Simulation summary

| compound | symmetry | case | functional | remark | workfunction [eV] |
|---|---|---|---|---|---|
| Ta3NbV | C2/m | (100) surface, 13.2 Å film | r2SCAN meta-GGA | - | 3.65 |
| Ca2RuZn6 | P-3m1 | (0001) face, 5.8 Å thick | r2SCAN meta-GGA | - | 3.84 |
| HfPtPb | - | slab model of the (110) surface, about 11 Å thick, with germanium in place of the outermost lead | r2SCAN meta-GGA | - | 4.15 |
| Mn3P | Cmcm | (001) face, 6.9 Å thick | DFT (PBEsol) | not the ground state; doubtful | 4.46 |
| Ti3In | - | slab model of the (001) surface, ~10 Å thick ({10-10} of the parent hexagonal lattice), outermost In replaced by Al | r2SCAN meta-GGA | - | 4.05 |
| ScGeSe | P4/nmm | (100) face, 9.2 Å thick | r2SCAN+rVV10 | - | 4.33 |
| W5As4 | I4/m | (110) face, 20.3 Å thick | HSE06 hybrid DFT | - | 4.14 |
| CeAgSi2 | Cmcm | (001) face, 6.2 Å thick | HSE06 hybrid DFT | doubtful | 3.86 |
| Mg3HfNi4 | P4/mmm | (110) face, 4.3 Å thick | r2SCAN meta-GGA | - | 3.66 |
| uranium trisilicide (USi3) | Pm-3m | (311) face, 12.0 Å thick | N12 | - | 3.70 |
| FeAuZn | P4/nmm | (110) face, 8.3 Å thick | r2SCAN meta-GGA | - | 4.77 |
| Ca3InGa | - | (001) film, about 8 Å thick ({110} on the underlying tetragonal axes), with Y for the outermost Ca | DFT (PBEsol) | - | 3.52 |